Relaxed structures from a DFT study of Si on Al's site near the interface of Al2O3 on Si(001)

They can include metastable forms and reference structures, such as a clean host or a free molecule. Learned potentials proposed many of the starting structures, and made any amorphous part.

A periodic cell (Al53H4O93Si105, charge +1), relaxed in r2SCAN:
255
Lattice="10.8885 0 0 0 10.8885 0 0.0498 0.3116 31.9149" pbc="T T T"
O 1.476 4.245 -0.001
O 3.999 7.088 0.055
Si 6.019 10.433 0.434
Si 8.412 2.535 0.516
Si 0.269 5.29 0.524
Si 5.092 5.93 0.509
Si 7.736 8.75 0.598
Si 10.724 0.384 0.674
Si 2.583 3.185 0.667
Si 2.999 8.212 0.721
Si 6.884 1.319 1.811
Si 9.584 4.14 1.837
Si 1.384 6.927 1.844
Si 6.801 6.968 1.809
Si 1.45 1.536 1.923
Si 4.306 9.677 1.931
Si 9.495 9.661 1.862
Si 4.113 4.338 1.965
Si 5.53 2.829 3.124
Si 8.207 5.57 3.123
Si 2.852 0.142 3.206
Si 0.032 8.298 3.178
Si 8.215 0.118 3.326
Si 0.018 2.835 3.295
Si 2.726 5.635 3.323
Si 5.533 8.269 3.33
Si 6.866 4.205 4.523
Si 9.552 6.932 4.547
Si 1.425 9.666 4.536
Si 4.167 1.526 4.573
Si 1.387 4.223 4.634
Si 9.573 1.486 4.661
Si 4.119 6.957 4.661
Si 6.877 9.629 4.68
Si 5.504 5.553 5.933
Si 0.078 0.116 5.951
Si 5.495 0.148 5.972
Si 2.779 2.856 5.954
Si 8.201 2.878 5.962
Si 0.022 5.595 5.96
Si 2.754 8.329 5.97
Si 8.24 8.267 5.993
Si 1.419 1.486 7.324
Si 6.855 1.51 7.339
Si 4.139 4.217 7.308
Si 9.563 4.231 7.332
Si 6.851 6.91 7.33
Si 1.4 6.954 7.326
Si 4.117 9.676 7.333
Si 9.608 9.654 7.322
Si 2.76 0.13 8.704
Si 8.24 0.134 8.677
Si 0.04 2.85 8.678
Si 5.484 2.874 8.687
Si 2.782 5.581 8.668
Si 8.213 5.577 8.708
Si 0.057 8.313 8.699
Si 5.487 8.295 8.678
Si 4.126 1.503 10.031
Si 1.408 4.221 10.023
Si 9.571 6.971 10.046
Si 6.87 9.658 10.03
Si 9.575 1.494 10.08
Si 6.851 4.217 10.064
Si 4.137 6.93 10.06
Si 1.397 9.664 10.086
Si 5.526 0.167 11.361
Si 2.748 2.84 11.383
Si 8.181 2.845 11.437
Si 0.048 5.603 11.368
Si 5.536 5.6 11.438
Si 2.762 8.282 11.418
Si 8.213 8.311 11.434
Si 0.032 0.128 11.471
Si 4.161 4.168 12.696
Si 9.542 4.281 12.71
Si 4.183 9.677 12.672
Si 1.405 1.511 12.808
Si 6.833 1.473 12.838
Si 1.381 6.923 12.785
Si 6.904 6.957 12.853
Si 9.521 9.671 12.852
Si 2.821 5.51 14.015
Si 10.844 2.932 14.063
Si 5.526 8.411 14.104
Si 2.854 10.981 14.063
Si 5.45 2.852 14.17
Si 8.274 5.564 14.233
Si 10.874 8.265 14.171
Si 8.152 11.026 14.282
Si 4.146 6.964 15.269
Si 1.439 4.186 15.376
Si 1.431 9.665 15.372
Si 9.499 1.65 15.533
Si 6.826 4.188 15.542
Si 4.098 1.464 15.566
Si 9.592 6.937 15.7
Si 6.762 9.672 15.723
Si 0.463 0.599 16.425
Si 2.16 2.279 16.581
Si 2.664 8.13 16.622
Si 5.683 5.895 16.654
Si 0.512 5.798 16.773
Si 7.961 8.095 17.043
Si 5.589 0.422 17.101
Si 7.952 2.724 17.052
O 1.571 7.008 17.189
O 6.844 6.893 17.318
O 6.961 1.378 17.527
H 4.887 5.351 17.772
O 3.584 8.728 17.799
H 0.157 0.318 17.86
O 2.198 2.352 18.25
O 0.419 5.034 18.227
O 8.49 8.76 18.418
O 8.275 3.34 18.492
O 5.195 0.368 18.75
Al 1.607 0.855 19.292
Al 1.078 3.627 19.252
O 1.508 10.029 19.303
Al 7.018 0.896 19.416
Al 3.726 8.28 19.455
O 8.78 0.617 19.625
O 2.519 4.682 19.581
O 5.431 7.633 19.594
O 0.343 2.06 19.698
Al 1.172 6.051 19.749
O 5.444 4.694 19.842
O 7.924 5.621 19.863
Al 8.644 9.648 19.946
Al 6.262 6.173 20.013
O 2.253 7.479 20.022
Al 7.616 3.786 20.147
O 10.697 7.207 20.101
O 6.581 2.294 20.344
Al 4.425 0.208 20.421
Al 0.864 8.78 20.365
O 6.906 10.19 20.381
O 2.88 1.047 20.533
Al 9.834 1.613 20.643
Al 3.914 4.439 20.573
O 0.322 4.676 20.611
Al 9.122 6.64 20.692
O 4.279 9.401 20.717
O 10.172 9.627 20.82
Al 6.015 8.711 20.979
O 8.079 8.112 21.084
O 9.07 3.147 21.183
O 4.127 3.048 21.633
O 6.097 6.636 21.779
O 5.196 0.746 21.944
O 3.406 5.509 22.01
O 10.627 0.938 22.063
Al 2.837 1.891 22.09
Al 5.842 2.517 22.072
O 6.929 4.064 22.071
O 1.379 9.22 22.137
Al 10.424 4.452 22.153
O 9.083 5.712 22.234
O 1.535 3.086 22.425
Al 10.65 10.042 22.521
Al 4.64 6.5 22.752
O 6.208 9.129 22.755
O 7.36 1.671 22.945
Al 8.2 8.448 22.87
Al 6.648 10.929 22.869
Al 8.324 3.125 22.984
Al 2.17 4.645 22.972
O 0.718 5.611 23.081
Al 7.219 5.585 23.091
O 9.982 8.332 23.216
O 8.332 10.227 23.224
O 3.968 7.999 23.295
O 2.21 0.877 23.392
Al 0.446 1.825 23.52
O 10.073 3.178 23.468
Al 2.417 8.809 23.452
O 5.29 2.755 23.952
O 5.482 5.602 23.989
Al 10.919 7.017 23.952
O 7.66 7.162 23.956
O 7.963 4.374 24.319
Al 4.99 9.178 24.311
O 10.717 10.817 24.264
O 2.987 4.13 24.427
O 5.744 10.828 24.505
O 1.45 7.887 24.608
Al 4.743 4.227 24.689
Al 9.089 10.499 24.791
O 3.184 9.742 24.858
Al 5.139 1.451 25.082
Al 2.211 0.493 25.16
O 1.057 2.053 25.354
O 10.261 6.221 25.377
Al 8.902 5.094 25.588
Al 7.36 7.67 25.619
O 3.524 1.618 25.747
O 5.692 8.267 25.672
O 8.36 9.181 25.736
Al 2.329 3.21 25.888
O 8.982 0.756 26.242
Al 2.019 8.535 26.215
O 6.037 2.052 26.5
O 4.504 4.339 26.475
O 1.878 4.975 26.529
O 7.757 6.135 26.455
O 1.333 10.353 26.476
O 9.91 4.274 26.809
O 3.457 7.464 26.8
Al 0.327 5.809 26.911
Al 7.526 1.412 27.13
Al 3.421 5.723 27.091
Al 10.722 11.12 27.125
O 0.816 7.6 27.204
Al 5.158 8.087 27.441
Al 8.139 9.633 27.474
Al 4.81 2.87 27.614
O 2.707 2.92 27.736
O 7.186 8.241 27.79
O 9.851 9.755 27.917
Al 9.748 3.074 28.034
O 7.085 10.921 28.104
O 8.051 2.665 28.19
O 5.618 6.488 28.227
Al 7.635 6.571 28.191
O 10.672 1.564 28.313
O 4.714 9.451 28.353
Al 10.662 8.247 28.465
O 9.464 6.978 28.588
O 4.496 1.4 28.673
O 0.547 5.262 28.672
Al 2.757 1.549 28.929
O 5.654 3.78 28.923
Al 1.915 4.19 28.914
O 3.321 5.268 28.869
Al 5.466 10.799 29.058
O 2.133 10.871 29.176
O 8.027 5.221 29.288
Al 5.004 5.372 29.419
Al 7.319 3.641 29.524
Al 9.868 5.469 29.637
O 9.989 3.552 29.722
O 1.68 2.67 29.908
O 0.598 8.778 29.866
Al 10.892 2.063 30.169
Si 1.453 10.014 30.34
O 5.744 10.95 30.772
O 0.441 0.346 30.994
O 5.55 5.557 31.022
O 7.58 3.128 31.125
H 8.215 8.68 31.129
O 10.365 6.096 31.167
H 3.468 2.885 31.509
O 2.452 9.56 31.505
O 9.829 1.914 31.822

A periodic cell (Al53H4O93Si105, charge -1), relaxed in r2SCAN:
255
Lattice="10.8885 0 0 0 10.8885 0 0.0498 0.3116 31.9149" pbc="T T T"
O 4.019 7.129 0.013
Si 8.392 2.534 0.524
Si 0.259 5.299 0.491
Si 5.088 5.959 0.516
Si 6.013 10.451 0.474
Si 7.73 8.784 0.614
Si 2.573 3.223 0.652
Si 3.019 8.257 0.674
Si 10.684 0.409 0.754
Si 6.872 1.347 1.825
Si 9.581 4.144 1.818
Si 1.373 6.967 1.787
Si 6.797 6.991 1.813
Si 1.441 1.575 1.913
Si 4.289 9.706 1.941
Si 9.478 9.686 1.892
Si 4.092 4.37 1.964
Si 5.496 2.846 3.119
Si 8.211 5.585 3.106
Si 2.837 0.181 3.195
Si 0.016 8.301 3.16
Si 8.19 0.13 3.337
Si 0.01 2.854 3.281
Si 2.696 5.673 3.301
Si 5.514 8.284 3.335
Si 6.856 4.221 4.509
Si 1.41 9.685 4.52
Si 4.146 1.549 4.593
Si 1.365 4.252 4.638
Si 9.546 6.94 4.555
Si 9.561 1.504 4.658
Si 4.098 6.971 4.662
Si 6.849 9.653 4.702
Si 0.061 0.132 5.947
Si 5.49 5.565 5.925
Si 5.465 0.17 5.99
Si 2.762 2.879 5.96
Si 8.191 2.892 5.957
Si 10.892 5.615 5.976
Si 2.736 8.35 5.964
Si 8.228 8.277 5.992
Si 1.403 1.502 7.32
Si 6.847 1.525 7.338
Si 4.13 4.231 7.308
Si 9.551 4.238 7.336
Si 6.84 6.92 7.323
Si 1.389 6.972 7.326
Si 4.095 9.692 7.338
Si 9.595 9.668 7.319
Si 2.744 0.147 8.706
Si 8.231 0.148 8.677
Si 0.023 2.854 8.682
Si 5.472 2.885 8.687
Si 2.773 5.596 8.666
Si 8.201 5.59 8.706
Si 0.046 8.328 8.7
Si 5.472 8.303 8.674
Si 4.115 1.512 10.036
Si 1.399 4.231 10.024
Si 9.56 6.982 10.048
Si 6.861 9.666 10.03
Si 9.564 1.5 10.092
Si 6.843 4.228 10.067
Si 4.127 6.938 10.065
Si 1.385 9.679 10.095
Si 5.517 0.177 11.358
Si 2.738 2.849 11.38
Si 8.171 2.853 11.436
Si 0.041 5.614 11.362
Si 5.529 5.612 11.436
Si 2.753 8.292 11.414
Si 8.204 8.32 11.431
Si 0.022 0.14 11.477
Si 4.156 4.176 12.691
Si 9.535 4.29 12.705
Si 4.178 9.683 12.668
Si 1.402 1.519 12.81
Si 6.828 1.479 12.836
Si 1.375 6.931 12.78
Si 6.901 6.962 12.851
Si 9.514 9.678 12.853
Si 2.817 5.519 14.002
Si 10.84 2.942 14.053
Si 5.523 8.416 14.097
Si 2.852 10.986 14.056
Si 5.445 2.855 14.163
Si 8.27 5.571 14.226
Si 10.872 8.271 14.167
Si 8.147 0.148 14.28
Si 4.144 6.968 15.263
Si 1.44 4.192 15.365
Si 1.437 9.665 15.372
Si 9.498 1.66 15.527
Si 6.824 4.193 15.536
Si 4.097 1.467 15.559
Si 9.591 6.94 15.695
Si 6.762 9.675 15.719
Si 0.469 0.607 16.41
Si 2.157 2.284 16.557
Si 5.685 5.902 16.644
Si 2.667 8.129 16.62
Si 0.517 5.804 16.758
Si 7.952 2.73 17.038
Si 7.961 8.094 17.037
Si 5.591 0.425 17.084
O 1.574 7.01 17.205
O 6.838 6.898 17.333
O 6.963 1.382 17.524
H 0.168 0.331 17.85
H 4.884 5.36 17.762
O 3.587 8.721 17.805
O 2.192 2.362 18.234
O 0.424 5.037 18.216
O 8.498 8.748 18.42
O 8.274 3.341 18.484
O 5.2 0.37 18.742
Al 1.082 3.625 19.233
Al 1.613 0.855 19.261
O 1.511 10.028 19.307
Al 7.022 0.894 19.398
Al 3.725 8.281 19.46
O 8.785 0.614 19.616
O 2.524 4.678 19.579
O 5.428 7.627 19.618
O 0.355 2.057 19.704
Al 1.171 6.053 19.726
O 5.455 4.69 19.84
O 7.933 5.62 19.866
Al 8.649 9.646 19.939
Al 6.271 6.17 20.015
O 2.255 7.476 20.026
Al 7.617 3.782 20.136
O 10.698 7.209 20.096
O 6.584 2.289 20.335
Al 4.441 0.213 20.412
Al 0.863 8.778 20.363
O 6.912 10.182 20.355
O 2.895 1.055 20.503
Al 9.836 1.609 20.634
Al 3.923 4.43 20.563
O 0.318 4.681 20.591
Al 9.126 6.645 20.698
O 4.282 9.408 20.718
O 10.173 9.628 20.823
Al 6.022 8.723 20.979
O 8.082 8.113 21.098
O 9.073 3.146 21.169
O 4.142 3.043 21.633
O 6.117 6.609 21.789
O 5.214 0.736 21.942
O 3.416 5.498 22
O 10.605 0.935 22.068
Al 2.835 1.895 22.059
Al 5.855 2.5 22.07
O 6.933 4.054 22.073
Al 10.43 4.448 22.135
O 1.384 9.21 22.13
O 9.09 5.706 22.235
O 1.536 3.093 22.39
Al 10.655 10.037 22.527
Al 4.659 6.467 22.751
O 6.217 9.134 22.754
O 7.371 1.667 22.924
Al 8.214 8.444 22.892
Al 6.667 10.93 22.91
Al 8.331 3.119 22.975
Al 2.178 4.639 22.961
O 0.724 5.6 23.073
Al 7.227 5.578 23.096
O 10.001 8.306 23.196
O 2.205 0.885 23.349
O 3.985 7.964 23.28
O 8.351 10.214 23.276
O 10.078 3.185 23.45
Al 2.429 8.768 23.427
Al 0.449 1.837 23.499
O 5.296 2.728 23.979
O 5.487 5.575 23.999
Al 10.912 6.99 23.954
O 7.662 7.149 23.966
O 7.964 4.356 24.318
Al 4.992 9.17 24.289
O 10.777 10.796 24.27
O 2.997 4.114 24.411
O 5.724 10.826 24.511
O 1.466 7.843 24.596
Al 4.747 4.205 24.706
O 3.192 9.736 24.779
Al 9.153 10.472 24.847
Al 2.144 0.462 25.104
Al 5.073 1.425 25.101
O 1.046 2.069 25.298
O 10.258 6.185 25.381
Al 8.888 5.069 25.599
Al 7.409 7.671 25.649
O 3.449 1.588 25.741
O 5.723 8.284 25.659
O 8.56 9.042 25.724
Al 2.311 3.192 25.865
O 8.587 0.605 26.201
Al 2.043 8.46 26.198
O 4.467 4.323 26.49
O 1.857 4.951 26.489
O 7.737 6.101 26.46
O 1.457 10.253 26.486
O 5.885 2.017 26.57
O 9.903 4.23 26.81
O 3.483 7.427 26.776
Al 0.313 5.752 26.914
Al 3.377 5.692 27.081
Al 7.371 1.378 27.172
O 0.833 7.552 27.22
Al 5.19 8.098 27.426
Al 8.215 9.75 27.375
Al 4.709 2.852 27.673
O 7.249 8.288 27.709
Al 0.379 10.861 27.738
O 2.682 2.912 27.781
Al 9.704 2.983 27.989
O 9.93 9.72 27.985
O 7.993 2.654 28.16
Al 7.616 6.588 28.186
O 7.048 10.894 28.206
O 5.659 6.527 28.264
O 10.638 1.508 28.354
O 4.674 9.427 28.363
Al 10.645 8.142 28.487
O 9.45 6.904 28.555
O 4.401 1.335 28.747
O 0.552 5.243 28.682
O 5.603 3.762 28.945
O 3.315 5.271 28.87
Al 2.688 1.536 28.968
Al 1.904 4.194 29.032
O 1.794 10.87 29.022
Al 5.45 10.75 29.112
O 7.977 5.214 29.283
Al 5.008 5.388 29.427
Al 7.287 3.627 29.517
Al 9.825 5.409 29.619
O 9.951 3.531 29.662
O 1.631 2.623 29.948
O 0.574 8.713 29.894
Al 10.819 2.065 30.214
Si 1.365 9.98 30.389
O 5.681 10.935 30.817
O 0.419 0.315 31.032
O 5.537 5.562 31.031
O 7.578 3.105 31.105
O 10.336 6.072 31.126
H 8.205 8.712 31.141
O 2.565 9.594 31.35
H 3.468 2.943 31.482
O 9.812 1.914 31.775
O 1.531 4.586 31.817

A periodic cell (Al53H4O93Si105, charge +1), relaxed in r2SCAN:
255
Lattice="10.8885 0 0 0 10.8885 0 0.0498 0.3116 31.9149" pbc="T T T"
O 1.52 4.418 0.096
O 4.012 7.124 0.058
Si 8.371 2.563 0.471
Si 0.234 5.375 0.506
Si 5.08 5.941 0.517
Si 6.004 10.443 0.466
Si 2.573 3.24 0.595
Si 7.733 8.778 0.614
Si 10.721 0.431 0.667
Si 3.015 8.267 0.676
Si 6.865 1.363 1.8
Si 9.554 4.183 1.797
Si 1.351 7.024 1.805
Si 6.786 6.995 1.808
Si 1.448 1.605 1.887
Si 4.281 9.719 1.94
Si 9.484 9.719 1.863
Si 4.085 4.358 1.959
Si 5.519 2.877 3.118
Si 8.198 5.604 3.114
Si 2.83 0.204 3.192
Si 0.023 8.367 3.178
Si 8.197 0.168 3.319
Si 10.89 2.887 3.26
Si 2.701 5.696 3.28
Si 5.514 8.299 3.325
Si 6.859 4.244 4.518
Si 9.547 6.973 4.529
Si 1.419 9.724 4.534
Si 9.568 1.537 4.642
Si 4.16 1.569 4.564
Si 1.37 4.279 4.601
Si 4.096 6.99 4.647
Si 6.862 9.669 4.667
Si 0.067 0.167 5.942
Si 2.766 2.907 5.928
Si 0.015 5.637 5.946
Si 5.491 5.591 5.92
Si 5.485 0.188 5.962
Si 8.198 2.919 5.953
Si 8.232 8.306 5.976
Si 2.747 8.372 5.959
Si 1.415 1.534 7.31
Si 6.853 1.546 7.327
Si 4.131 4.254 7.295
Si 9.561 4.271 7.322
Si 6.845 6.947 7.314
Si 1.396 6.992 7.314
Si 4.114 9.713 7.325
Si 9.602 9.692 7.307
Si 2.756 0.17 8.69
Si 8.236 0.168 8.666
Si 0.038 2.89 8.67
Si 5.479 2.909 8.672
Si 2.778 5.617 8.657
Si 8.208 5.614 8.694
Si 5.485 8.331 8.668
Si 0.053 8.35 8.685
Si 4.127 1.535 10.019
Si 6.851 4.248 10.049
Si 1.41 4.255 10.016
Si 4.139 6.961 10.049
Si 9.571 7.003 10.034
Si 6.872 9.689 10.023
Si 9.577 1.525 10.068
Si 1.398 9.697 10.072
Si 5.526 0.198 11.352
Si 2.752 2.869 11.374
Si 8.182 2.875 11.425
Si 0.049 5.635 11.357
Si 5.539 5.629 11.427
Si 2.765 8.313 11.406
Si 8.216 8.339 11.425
Si 0.035 0.157 11.46
Si 4.17 4.194 12.686
Si 9.547 4.306 12.698
Si 4.188 9.705 12.665
Si 1.414 1.533 12.798
Si 6.838 1.499 12.828
Si 1.388 6.95 12.775
Si 6.909 6.98 12.844
Si 9.53 9.695 12.842
Si 10.854 2.956 14.047
Si 2.83 5.534 14.004
Si 5.533 8.434 14.095
Si 2.86 11.002 14.063
Si 5.458 2.878 14.164
Si 8.279 5.585 14.223
Si 10.885 8.288 14.166
Si 8.16 0.16 14.268
Si 4.158 6.985 15.261
Si 1.454 4.199 15.363
Si 1.444 9.677 15.379
Si 9.514 1.669 15.514
Si 6.837 4.208 15.541
Si 4.114 1.484 15.562
Si 9.609 6.947 15.688
Si 6.784 9.685 15.712
Si 0.469 0.613 16.421
Si 2.166 2.289 16.571
Si 5.699 5.92 16.648
Si 2.676 8.134 16.629
Si 0.525 5.8 16.765
Si 7.978 2.738 17.039
Si 7.99 8.106 17.037
Si 5.616 0.434 17.082
O 1.583 7.008 17.197
O 6.862 6.914 17.319
O 6.997 1.381 17.514
H 4.893 5.386 17.763
O 3.603 8.718 17.809
H 0.162 0.356 17.861
O 2.174 2.354 18.244
O 0.43 5.027 18.216
O 8.541 8.757 18.413
O 8.311 3.337 18.484
O 5.221 0.378 18.726
Al 1.651 0.852 19.304
Al 1.083 3.612 19.26
O 1.521 10.03 19.305
Al 7.065 0.894 19.389
Al 3.752 8.264 19.462
O 8.825 0.618 19.642
O 2.528 4.669 19.57
O 5.455 7.61 19.612
Al 1.185 6.05 19.721
O 0.398 2.034 19.793
O 5.473 4.681 19.816
O 7.959 5.608 19.865
Al 8.68 9.65 19.941
Al 6.295 6.152 20.012
O 2.27 7.47 20.018
Al 7.658 3.767 20.141
O 10.709 7.214 20.093
O 6.627 2.275 20.339
O 6.928 10.178 20.31
Al 0.877 8.777 20.358
Al 4.493 11.083 20.402
O 2.953 1.042 20.512
Al 3.94 4.42 20.536
O 0.324 4.682 20.592
Al 9.873 1.568 20.706
Al 9.132 6.66 20.691
O 4.317 9.394 20.711
O 10.2 9.653 20.847
Al 6.058 8.722 20.957
O 8.094 8.127 21.086
O 9.1 3.124 21.195
O 4.208 3.05 21.603
O 6.148 6.583 21.784
O 5.241 0.726 21.944
O 3.417 5.483 21.979
Al 2.964 1.873 22.078
Al 5.884 2.485 22.061
O 6.959 4.032 22.082
Al 10.403 4.476 22.115
O 1.403 9.169 22.125
O 10.607 0.913 22.201
O 9.087 5.727 22.236
O 1.628 3.077 22.357
Al 10.695 9.988 22.573
Al 4.686 6.413 22.728
O 6.264 9.132 22.741
Al 2.186 4.645 22.95
Al 8.203 8.457 22.89
O 7.349 1.685 22.997
Al 8.353 3.114 23.011
Al 6.681 10.933 22.97
O 0.71 5.572 23.067
Al 7.228 5.562 23.095
O 4.015 7.916 23.244
O 9.991 8.287 23.186
O 8.396 10.225 23.331
O 2.28 0.894 23.359
Al 0.564 1.971 23.429
O 10.123 3.227 23.44
Al 2.414 8.623 23.401
Al 10.853 6.939 23.948
O 5.089 2.624 24.023
O 5.488 5.496 23.967
O 7.648 7.147 23.957
O 7.966 4.355 24.335
Al 4.971 9.127 24.26
O 2.945 4.127 24.447
O 0.052 10.599 24.416
O 5.689 10.771 24.513
O 1.44 7.727 24.576
Al 4.716 4.172 24.751
O 3.088 9.592 24.765
Al 9.227 10.426 24.899
Al 1.995 0.345 25.033
Al 4.973 1.317 25.163
O 1.112 2.094 25.238
O 10.165 6.233 25.401
Al 8.826 5.091 25.645
Al 7.395 7.675 25.622
O 5.707 8.274 25.65
O 8.555 9.021 25.774
Al 2.042 3.459 25.894
O 3.471 0.939 26.028
Al 2.02 8.405 26.143
O 8.557 0.608 26.174
O 1.778 5.188 26.392
O 5.801 2.085 26.531
O 4.501 4.454 26.498
O 7.68 6.151 26.503
O 1.604 10.282 26.658
O 9.882 4.224 26.78
O 3.467 7.491 26.813
Al 0.23 5.867 26.949
Al 7.316 1.453 27.091
Al 3.351 5.739 27.087
O 0.783 7.642 27.221
Al 5.159 8.15 27.398
Al 8.201 9.806 27.383
O 2.64 3.055 27.564
Al 4.556 2.898 27.712
Al 3.27 11.031 27.692
O 7.152 8.396 27.793
Al 0.39 10.923 27.867
Al 9.654 3.016 27.997
O 9.92 9.787 27.998
O 7.932 2.718 28.093
O 4.509 9.702 28.088
Al 7.559 6.671 28.228
O 7.042 10.973 28.177
O 5.593 6.639 28.336
O 10.613 1.567 28.39
O 9.434 6.954 28.536
Al 10.627 8.208 28.527
O 4.377 1.271 28.564
O 0.512 5.231 28.637
O 3.268 5.303 28.85
Al 1.9 4.114 28.937
O 5.55 3.778 28.953
O 1.879 10.8 28.977
Al 5.51 10.887 29.095
O 7.921 5.293 29.301
Al 4.95 5.403 29.424
Al 7.263 3.678 29.488
Al 9.81 5.434 29.607
O 9.788 3.576 29.67
O 0.551 8.767 29.941
O 1.514 2.913 30.092
Al 10.862 2.212 30.192
Si 1.427 10.019 30.366
O 5.697 10.873 30.793
O 0.478 0.35 31.017
O 5.511 5.568 31.027
O 7.511 3.109 31.087
O 10.335 6.106 31.115
H 8.198 8.725 31.136
O 2.6 9.588 31.347
H 3.475 2.97 31.446
O 9.808 1.938 31.793
